Simulation summary

formula, space group, case, theory, electronic DOS in a window of about ±0.2 eV centered on the Fermi energy [states/eV per atom], polarization-averaged intraband plasma energy [eV], in-plane Drude plasma frequency [eV], orientationally averaged ρλ figure of merit [10⁻¹⁶ Ω m²], basal-plane ρλ [10⁻¹⁶ Ω m²], c-axis resistivity–mean free path product [10⁻¹⁶ Ω m²]
tetragonal ZrNbSe4, #119, -1% uniaxial strain along [001], DFT-PBEsol, 0.383, 3.110, 3.383, 24.70, 21.06, 37.79